First-principles data

* O10Sr4V3 in I4/mmm, u: 5.8, double counting: fixed, kelvin: 600: r2SCAN+DMFT at 600 K with U = 5.8 eV and a fixed double counting proportion of states on the magnetic ions at the poorer edge of the DMFT band gap, defined as 0 if the gap is absent or set by a broad band 0.00 %
* FeMn4Si3 in P-31m, j: 1.0, double counting: fixed, kelvin: 600: r2SCAN+DMFT at 600 K with J = 1 eV and a fixed double counting proportion of states on the magnetic ions at the poorer edge of the DMFT band gap, defined as 0 if the gap is absent or set by a broad band 0.00 %
* FeIr2 in Immm, j: 1.0, double counting: fixed, kelvin: 600: r2SCAN+DMFT at 600 K with J = 1 eV and a fixed double counting proportion of states on the magnetic ions at the poorer edge of the DMFT band gap, defined as 0 if the gap is absent or set by a broad band 0.00 %
* Co8Ga3GeMn4 in R-3m, double counting: fixed, kelvin: 600: r2SCAN+DMFT at 600 K with a fixed double counting proportion of states on the magnetic ions at the poorer edge of the DMFT band gap, defined as 0 if the gap is absent or set by a broad band 0.00 %